{"compound": "Sr₂CuRuO₆", "space_group": "I4/m, No. 87", "method": "r²SCAN+U", "average Bader volume of Sr [Å3]": 15.6, "average Bader volume of Cu [Å3]": 8.6, "average Bader volume of Ru [Å3]": 9.2, "average Bader volume of O [Å3]": 12.1}